DFT results

a-C:H with 36 at.% H (modeled as C96H54), one Ne atom, at the diffusion bottleneck of one model cell, within a ring of 21 carbon atoms, centred 1.44 Å from the nearest atom of the undistorted glass, with a closest contact of 1.91 Å between Ne and H
functional: PBE0-D3(BJ) on r2SCAN+rVV10 geometries
remark: not checked against measurements; the glass is a bond-switching model
energy barrier for permeation from the gas phase to the highest saddle point on the most favourable path through the glass: 0.75 eV
E_TS − E_min for diffusion (TS: highest point of the easiest path through the glass, min: lowest-energy site): 0.84 eV

Si32P4O74 supercell representing PSG with Si/P = 8, one He atom, in the ring of 5 Si, 1 P and 6 O forming one cell's limiting constriction, whose centre lies 2.12 Å from the nearest atom of the undistorted network, shortest contact 2.33 Å for He···O
functional: PBE0-D3(BJ) on r2SCAN+rVV10 geometries
remark: not checked against measurements; the glass is a bond-switching model
energy barrier for permeation from the gas phase to the highest saddle point on the most favourable path through the glass: 0.31 eV
E_TS − E_min for diffusion (TS: highest point of the easiest path through the glass, min: lowest-energy site): 0.36 eV

OSG network (SiCOH) of composition Si27C18O45H54 with 1.5 silicon atoms per CH3 group, one CO molecule
functional: rev-vdW-DF2 on r2SCAN+rVV10 geometries
remark: not checked against measurements; the glass is a bond-switching model; in some cells a lower path may be missing, or the top is approximate, as no saddle converged, or one of the path's saddles is unconfirmed, so the barrier may be too low
median of E_TS − E_gas for permeation over 5 cells (TS: highest point of the easiest path through the glass, gas: free-gas reference state): 0.24 eV
activation energy for diffusion, from the most stable site to the top of the easiest path through the glass (median of 5 cells): 0.46 eV

methylated silica glass (SiCOH) with three Si atoms per methyl group (simulation cell Si30C10O55H30), one Cl2 molecule, bottleneck geometry for a single cell: centre to nearest atom of the empty glass 1.52 Å, shortest guest–glass separation Cl···H 2.46 Å
functional: r2SCAN+rVV10
remark: not checked against measurements; the glass is a bond-switching model; a lower path may be missing
energy barrier for permeation from the gas phase to the highest saddle point on the most favourable path through the glass: 0.45 eV
E_TS − E_min for diffusion (TS: highest point of the easiest path through the glass, min: lowest-energy site): 0.95 eV
ZPVE contribution to the permeation energy barrier: 0.03 eV